Calculated properties

Formula; Space group; Case; Theory; Remark; E_f [eV per atom]; experiment
NaAsBr4; C2/c; -; r²SCAN+rVV10; -; -0.9; -
monoclinic C6H5Ag2BrO5S; #14; -; r²SCAN+rVV10; -; -0.4; -
Cu2Te; C2/m; -; r²SCAN+rVV10; -; -0.1; Cu2Te (phase not stated): formation enthalpy -10 kcal/mol (298 K)
monoclinic C5H3CoN8NaO2; #15; -; r²SCAN+rVV10; -; -0.1; -
silver; -; -; DFT-r2SCAN; -; 0.0; -
rhombohedral chromium silicon telluride; #148; -; r²SCAN+rVV10; -; -0.3; -
NiS6F2; C2/m; -; r²SCAN+rVV10; -; -0.5; -
rhombohedral InGeSe; #166; -; r²SCAN+rVV10; -; -0.4; -
triclinic BiY3O7; #2; -; DFT-r2SCAN; -; -3.0; -
hexagonal magnesium boron nitride; -; -; DFT-r2SCAN; -; -1.0; -
Zr0.75Sc0.25Au3; #59; statistically disordered mixed crystal; DFT-r2SCAN; -; -0.6; -
Co2Mn0.75Zr0.25Sn; Fm-3m; random alloy; DFT-r2SCAN; -; -0.2; -
GaP0.511Sb0.489; #216; statistically disordered mixed crystal; r²SCAN+rVV10; -; -0.3; -
hexagonal GaInO3; -; -; DFT-r2SCAN; -; -2.0; -
B2 WMo; Pm-3m; -; DFT-r2SCAN; -; 0.0; -
Ba0.257Ca0.743F2; Fm-3m; random alloy; DFT-r2SCAN; -; -4.2; -
P0.067Ga0.933N; #186; statistically disordered mixed crystal; DFT-r2SCAN; "The cell didn't keep the structure that is given, since its atoms moved up to 0.9 Å from their sites, so its values are those of a distorted form; The semilocal gap was 1.04 eV narrower at other k-points than at the end members' valleys, so the gap is too wide by about that"; -0.5; -
Ru0.75Ir0.25O2; P42/mnm; random alloy; DFT-r2SCAN; -; -1.1; -
orthorhombic RuMoP; #62; -; DFT-r2SCAN; -; -0.6; -
Nb3Te0.25Rh0.75; #223; statistically disordered mixed crystal; DFT-r2SCAN; -; -0.3; -
RhSn4; P3121; -; DFT-r2SCAN; -; -0.2; -
tetradymite-type Hf2PTe2; -; -; r²SCAN+rVV10; -; -1.2; -
Mg0.5Cu0.5WO4; P2/c; random alloy; DFT-r2SCAN; -; -2.2; -
Cu2Zn0.75Mg0.25SiS4; #31; statistically disordered mixed crystal; DFT-r2SCAN; -; -0.7; -
Co0.062In0.938Sb; #216; statistically disordered mixed crystal; r²SCAN+rVV10; -; -0.1; -